First-principles data

monoclinic ordered Ge$_{0.25}$Si$_{0.75}$O$_2$ (No. 12), -1% biaxial strain in the (100) plane / PBE / calculated band gap 4.1 eV